Calculated properties

B2 Eu1 O6 Th1 (No. 148)
functional: r2SCAN meta-GGA
density ρ: 6.05 g/cm3
decomposition energy (negative if stable): 54 meV atom⁻¹
cohesive energy per atom: 6.97 eV/atom